Simulation summary

Compound; Space group; Functional; Result
NpCs2Br5Cl; I4mm; r2SCAN+rVV10; distance to the next valence band of its spin 0.00 eV
Ir4Rh4Fe; I4/mmm; r²SCAN; states at the Fermi level 1.08 per eV per atom